{"compound": "Ti₂Ni₃Pd₃", "space_group": "C222, no. 21", "method": "WC", "remark": "doubtful: it includes the strain energy of another functional's geometry", "TiPd₃–TiNi₃ mixing energy (I4/mmm endmembers as reference) [meV atom⁻¹]": 40.32}